With r2SCAN+rVV10, we obtain for a wurtzite Al0.67Sc0.33N(0001) thin-film capacitor with its top and bottom Mo(110) electrodes shorted together (8 cation planes thick, ordered alloy with zigzag chains of the rarer cation, bcc Mo strained to fit the film, abrupt single-domain model, with Sc in place of all the outermost cations at its top interface, polarized away from the top interface) (remark: not checked against measurements) a relative change in out-of-plane lattice spacing from bulk to film center at the same in-plane lattice of 1.1 % and a bulk value of the average out-of-plane cation–anion polar shift of 0.50 Å.